Within PET-OMat-S (machine-learned potential), TiPd$_5$Zn [P4/mmm] is found to have a K$_0$ of 135 GPa.